| Formula | Space group | Case | Functional | Remark | Result |
|---|---|---|---|---|---|
| magnesium zinc oxide Mg₂ZnO₃ | P-6m2 | magnesium-site copper (site 2 of 3), doped with 8.33% copper | GGA-PBE | - | net spin magnetic moment per cell 1.001 μB; largest single-site spin moment (m_max) 0.589 μB |
| InGa3Se2S2 | P3m1 | I substituting for S (next to 3 In), 1 in 8 | PBE+D3(BJ) | doubtful: the moment doesn't fit the electron count, so bands are partly filled on this k-mesh | net spin magnetic moment per cell 0.766 μB; largest single-site spin moment (m_max) 0.055 μB |
| InAl2As2Sb | Imm2 | neutral As vacancy (next to 2 Al and 2 In), 30-atom cell | GGA-PBEsol | doubtful | net spin magnetic moment per cell 0.204 μB; largest single-site spin moment (m_max) 0.015 μB |
| cesium copper oxide CsCuO | Cmcm | oxygen-site fluorine, doped with 12.5% fluorine | GGA-PBEsol | - | net spin magnetic moment per cell 1 μB; largest single-site spin moment (m_max) 0.136 μB |
| calcite-type CoCO₃ | - | cobalt-site indium, 1/8 substitution | r²SCAN | not the ground state | net spin magnetic moment per cell 20 μB; largest single-site spin moment (m_max) 2.634 μB |
| α-NaH₂N | Fddd | neutral sodium self-interstitial, supercell size: 32 atoms | rSCAN | doubtful | net spin magnetic moment per cell 0.139 μB; largest single-site spin moment (m_max) 0.003 μB |
| Sc4S3Se3 | - | Sn substituting for Sc (next to 4 S and 2 Se) in a sheet, 1 in 8 | GGA-PBE | doubtful: the moment doesn't fit the electron count, so bands are partly filled on this k-mesh | net spin magnetic moment per cell 0.555 μB; largest single-site spin moment (m_max) 0.131 μB |
| SnSSe | R3m | neutral tin vacancy defect (site 2 of 2), supercell size: 24 atoms | GGA-PBEsol | doubtful: the moment doesn't fit the electron count, so bands are partly filled on this k-mesh | net spin magnetic moment per cell 2.364 μB; largest single-site spin moment (m_max) 0.205 μB |
| SnGeS₄ | - | neutral germanium vacancy defect in a sheet, supercell size: 24 atoms | LAK | - | net spin magnetic moment per cell 2 μB; largest single-site spin moment (m_max) 0.421 μB |
| cubic GaAs | - | gallium-site iron, 1/16 substitution | HSE | doubtful | net spin magnetic moment per cell 5 μB |
| Cd₂Zn₃Se₃Te₂ | Cm | selenium-site bismuth (next to 4 Zn), 1/9 substitution | GGA-PBEsol | doubtful | net spin magnetic moment per cell 0.376 μB; largest single-site spin moment (m_max) 0.081 μB |
| hafnium zirconium titanium sulfide Hf₄ZrTi₃S₁₆ | P-3m1 | neutral hafnium self-interstitial, supercell size: 24 atoms | r²SCAN+D3(BJ) | doubtful | net spin magnetic moment per cell 0.000 μB |